Calculated properties

DFT-HSE06 gives CaMnRhP$_{2}$ [I$\bar{4}$m2, no. 119] a calculated bandgap energy of 0.00 eV.
DFT-HSE06 gives Sc2Zn2Sn [P4/mbm] a calculated bandgap energy of 0.00 eV.
DFT-HSE06 gives Ba$_{2}$SrLa$_{4}$O$_{9}$ [R3, no. 146] a calculated bandgap energy of 4.54 eV.
DFT (LDA) gives LaTiSnO6 [I-4] a calculated bandgap energy of 0.00 eV.
HISS predicts that the (010) surface of In4GaP4As [Imm2] (8.2 Å film) has a calculated bandgap energy of 1.96 eV.
DFT-HSE06 predicts that the (001) surface of Sr3MgIn [Cmcm] (5.8 Å film) has a calculated bandgap energy of 0.00 eV.
HSE12 predicts that Co$_{3}$RuAg$_{6}$Cu$_{6}$ [Pm, no. 6] has a calculated bandgap energy of 0.00 eV.
optPBE-vdW gives RhPd$_{4}$Ni$_{4}$ (110) [I4/mmm, no. 139] (22.4 Å film) a calculated bandgap energy of 0.00 eV.
BLYP predicts that Rh$_{2}$WO$_{6}$ (001) [P4$_{2}$/mnm, no. 136] (18.0 Å film) has a calculated bandgap energy of 0.00 eV.
HLE16 gives Cd$_{4}$HgSeTe$_{4}$ (010) [Cm, no. 8] (9.1 Å film) a calculated bandgap energy of 1.95 eV.
DFT (LDA) gives a (001)-cut slab of RhPt$_{2}$ (about 12 Å thick, with Pd for the outermost Pt) a calculated bandgap energy of 0.00 eV.
DFT-PBEsol predicts that a (110)-cut slab of WIr$_{2}$Ga (about 10 Å thick, with In for the outermost Ga) has a calculated bandgap energy of 0.00 eV.
HSE12s predicts that the (100) surface of TaWN [P4/nmm] (7.7 Å film) has a calculated bandgap energy of 0.00 eV.
DFT-r2SCAN predicts that Ag2TaNbO6 [P4/mmm] has a calculated bandgap energy of 2.10 eV.
DFT-HSE06 gives MgAu$_{2}$Bi (110) [P4/mmm, no. 123] (12.1 Å film) a calculated bandgap energy of 0.00 eV.
DFT-HSE06 predicts that Co$_{2}$Al$_{3}$ (10$\bar{1}$1) [R$\bar{3}$m, no. 166] (9.4 Å film) has a calculated bandgap energy of 0.00 eV.